Relaxed structures from a DFT study of these cases:
- atomic B on the Si-terminated PtSi(011) surface; axes b < a < c, 1.3 B atoms/nm²
- subsurface interstitial B under the Si-terminated PtSi(011) surface; axes b < a < c, 1.3 B atoms/nm²
- inward diffusion of B at the Si-terminated PtSi(011) surface; axes b < a < c, 1.3 B atoms/nm²
- outward diffusion of B at the Si-terminated PtSi(011) surface; axes b < a < c, 1.3 B atoms/nm²
- the transition state for diffusion of B into the Si-terminated PtSi(011) surface; axes b < a < c, 1.3 B atoms/nm²

They can include metastable forms, forms that only their symmetry keeps from distorting, and reference structures, such as a clean host or a free molecule. Many lattices were held, and may come from another functional. Learned potentials proposed many of the starting structures, and made any amorphous part.

A slab (1 B, 32 Pt and 32 Si atoms), relaxed in rev-vdW-DF2 with the first 20 atoms held:
65
Lattice="8.9815 0 0 -1.863 8.7861 0 0 0 24.9" pbc="T T F"
Si 0.197 2.176 5.5
Si 5.962 3.749 5.5
Si 3.756 6.569 5.5
Si 0.54 8.143 5.5
Pt 2.426 1.629 6.359
Pt 6.959 1.682 6.359
Pt 5.985 6.022 6.359
Pt 1.537 6.075 6.359
Pt -0.69 4.241 6.709
Pt 3.758 4.189 6.709
Pt -1.664 8.582 6.709
Pt 2.869 8.634 6.709
Si 4.755 2.121 7.567
Si 1.539 3.695 7.567
Si -0.667 6.514 7.567
Si 5.098 8.088 7.567
Si 1.659 0.991 8.597
Si 7.425 2.565 8.597
Si 5.218 5.384 8.597
Si 2.002 6.958 8.597
Pt 3.86 0.457 9.516
Pt 8.407 0.507 9.5
Pt 2.975 4.919 9.533
Pt 7.417 4.858 9.511
Pt 0.729 3.079 9.784
Pt 5.174 3.064 9.801
Pt -0.239 7.429 9.82
Pt 4.286 7.465 9.805
Si 6.157 0.953 10.579
Si 2.968 2.554 10.629
Si 0.752 5.355 10.647
Si 6.527 6.956 10.642
Si -0.16 1.424 11.725
Si 6.61 4.236 11.741
Si 1.2 8.612 11.748
Si 3.434 5.799 11.766
Pt -0.113 3.724 12.554
Pt 4.407 3.744 12.734
Pt 3.415 8.06 12.675
Pt -1.036 8.188 12.718
Pt 2.134 1.924 12.799
Pt 6.585 1.88 12.76
Pt 1.213 6.269 12.837
Pt 5.738 6.319 12.81
Si 4.371 1.412 13.712
Si 2.127 4.167 13.762
Si -1.022 5.844 13.754
Si 5.668 8.574 13.822
B 6.694 1.939 14.865
Si 8.156 3.307 14.9
Si 1.267 0.342 15.005
Si 2.59 7.569 14.983
Si 4.801 4.638 15.055
Pt 0.31 6.973 15.601
Pt 4.855 7.023 15.63
Pt 1.323 2.645 15.69
Pt 2.513 5.236 15.849
Pt 3.558 0.909 15.867
Pt 7.048 5.22 15.899
Pt 8.016 0.768 16.029
Pt 5.653 2.752 16.411
Si 7.128 7.472 16.835
Si 0.314 4.727 16.903
Si 5.717 0.221 16.977
Si 3.37 3.226 16.982
